Computed values

ordered Sn0.25Ge0.75 [P3m1, No. 156], neutral H_i, 32-atom cell by PBE → largest atomic shift in the host crystal 0.469 Å
InAl3N3P [Cm], neutral N interstitial, 24-atom cell by PBEsol → largest atomic shift in the host crystal 0.831 Å
6H-ZnS [P63mc], neutral Zn interstitial, 36-atom cell by PBE → largest atomic shift in the host crystal 0.140 Å
Ga7PAs5Sb [Cm, No. 8], neutral Sb_i, 42-atom cell by r2SCAN → largest atomic shift in the host crystal 1.928 Å
TaSnSe4 [P2/m, No. 10], neutral Sn_i, 24-atom cell by PBE+D3(BJ) → largest atomic shift in the host crystal 0.401 Å
Na2H6SeSO10 [P1, No. 1], neutral S_i, 40-atom cell by PBEsol → largest atomic shift in the host crystal 1.136 Å
YScInN3 [Pmmm, No. 47], neutral Y_i, 24-atom cell by PBE → largest atomic shift in the host crystal 1.612 Å
CdZnW2O8 [P2, No. 3], neutral Li_i, 24-atom cell by PBE → largest atomic shift in the host crystal 0.132 Å
Pd2Si [P31m], neutral H interstitial, 27-atom cell by PBE → largest atomic shift in the host crystal 0.243 Å
alpha′-Ag3In [Pm-3m, No. 221], neutral O_i, 32-atom cell by PBE → largest atomic shift in the host crystal 0.247 Å
Cu2InGaO4 [Pmma, No. 51], neutral Li_i, 32-atom cell by r2SCAN → largest atomic shift in the host crystal 0.506 Å
H2NiSO5 [C2/c], neutral Ni interstitial, 36-atom cell by PBE → largest atomic shift in the host crystal 0.223 Å
fluorite-type Al2Cu, neutral C_i, 24-atom cell by PBEsol → largest atomic shift in the host crystal 0.358 Å
PbGe7 [P3m1, No. 156], neutral F_i, 32-atom cell by PBE → largest atomic shift in the host crystal 0.971 Å
Ti3MoN2 [Imm2, No. 44], neutral Ti_i, under -3% of biaxial strain in the (001) plane ({001} on the underlying tetragonal axes), 30-atom cell by PBE → largest atomic shift in the host crystal 1.182 Å
IrO2 [P42/mnm, No. 136], neutral C_i, 24-atom cell by PBE → largest atomic shift in the host crystal 1.185 Å
YScSi2O7 [C2], neutral Li interstitial, 33-atom cell by LDA → largest atomic shift in the host crystal 0.369 Å
BaClBr [P4/nmm, No. 129], neutral Cu_i, 24-atom cell by PBE → largest atomic shift in the host crystal 0.134 Å
TiZr2N3 [P-3m1, No. 164], neutral B_i, 24-atom cell by PBE → largest atomic shift in the host crystal 0.477 Å
SnSi3CGe3 [Pmm2], neutral Sn-on-Si antisite (next to 2 C), 32-atom cell by r2SCAN → largest atomic shift in the host crystal 0.299 Å
ScTaC2 [R-3m, No. 166], neutral O_i, 28-atom cell by PBEsol → largest atomic shift in the host crystal 0.147 Å
Sc2Ni2SnTe [R3m], neutral H interstitial, 24-atom cell by PBEsol → largest atomic shift in the host crystal 0.089 Å
MnS [R-3m], neutral S interstitial, 28-atom cell by PBEsol → largest atomic shift in the host crystal 0.978 Å
ScInSiGeO7 [P1], neutral Li interstitial, 33-atom cell by PBE → largest atomic shift in the host crystal 0.534 Å
wurtzite AlN [P63mc], neutral Li interstitial, 48-atom cell by PBEsol → largest atomic shift in the host crystal 0.147 Å
half-Heusler ZrPdSn, neutral Pd_i, 24-atom cell by r2SCAN → largest atomic shift in the host crystal 0.068 Å
Pt5Rh3 [I4/mmm, No. 139], neutral O_i, 32-atom cell by PBEsol → largest atomic shift in the host crystal 0.265 Å
β-Si3N4 [P63/m, No. 176], neutral N_i, 28-atom cell by PBEsol → largest atomic shift in the host crystal 0.820 Å
La2Cl3I3 [Amm2], neutral La interstitial, 24-atom cell by LDA → largest atomic shift in the host crystal 0.733 Å
hexagonal Li3Sb [P63/mmc, No. 194], neutral O_i, 24-atom cell by PBEsol → largest atomic shift in the host crystal 1.066 Å
tetragonal WO3 [P4/nmm, No. 129], neutral W_i, 32-atom cell by PBEsol → largest atomic shift in the host crystal 0.576 Å
Al3NPSb [Cm, No. 8], neutral P_i, 36-atom cell by r2SCAN → largest atomic shift in the host crystal 1.073 Å